{"compound": "a-SiO2 surface with an areal OH density of 4.1 × 10¹⁴ cm⁻²", "system": "reaction O-H* + SiH3Me → O-SiH2Me* + H2 (first ligand exchange), 1.45 nm² cell", "method": "transition-state theory on HSE06-D3(BJ)//r²SCAN+rVV10 with a ωB97M-V cluster correction", "remark": "r2SCAN+rVV10 missed its lab check on barriers; one patch of a glass that a learned potential made", "common logarithm of the reaction rate in s⁻¹ per open site under 1 Torr of reactant gas at 100 °C": -14.5, "common logarithm of the reaction rate in s⁻¹ per open site under 1 Torr of reactant gas at 200 °C": -11.2, "common logarithm of the reaction rate in s⁻¹ per open site under 1 Torr of reactant gas at 300 °C": -9.0, "common logarithm of the reaction rate in s⁻¹ per open site under 1 Torr of reactant gas at 400 °C": -7.5, "log10(kf/s⁻¹) at 100 °C starting from the adsorbed pre-reaction complex": -11.2, "log10(kf/s⁻¹) at 200 °C starting from the adsorbed pre-reaction complex": -6.5}
{"compound": "HCl-exposed a-HfO2 (initially 6.7 OH/nm²), HCl uptake 0.8 nm⁻²", "system": "1.20 nm² cell", "method": "r²SCAN+rVV10", "remark": "a rebuilt layer, which a real surface needn't reach; from a provisional projection; one patch of a glass that a learned potential made", "mean ICOHP per H-O bond, added H with 1 O neighbors [eV]": -7.79, "mean BO(H–O) by ICOBI, added H bonded to 1 O": 0.58}
{"compound": "organosilicate glass (SiCOH) with one methyl group to each Si (modelled as Si22C22O33H66)", "system": "reaction Si-CH3 + HF → Si-F + CH4 of one molecule with one Si-CH3 bond, at one 1.84 Å bond picked as typical, with the attacked Si bonded to 3 O and 1 C, and the leaving C to 3 H and 1 Si at angles of 110°, 111° and 113° to the bond, with the molecule beside it, before it reacts", "method": "r²SCAN+rVV10", "remark": "the glass is a bond-switching model", "Si–C distance (attacked atom to leaving atom) [Å]": 1.84, "Si(attacked)–F(molecule) distance [Å]": 3.53, "r(F_mol···H_transferred) [Å]": 0.96, "r(leaving C···transferred H) [Å]": 2.92}
{"compound": "phosphosilicate glass (P/Si molar ratio 0.125, simulated as Si32P4O74)", "system": "reaction P-O + NH3 → P-NH2 + H-O of one molecule with one P-O bond, at one 1.55 Å bond picked as typical, with the attacked P bonded to 4 O, and the leaving O to 1 P and 1 Si at an angle of 147° to the bond", "method": "transition-state theory on r²SCAN+rVV10", "remark": "not checked against measurements; the glass is a bond-switching model; may be several orders of magnitude too high; no tunnelling or back reaction", "log₁₀ k (k in s⁻¹, from the reactant complex, 25 °C)": -20.1, "log10 per-bond rate (s⁻¹, equilibrated with 1 bar of gas, 25 °C)": -22.2}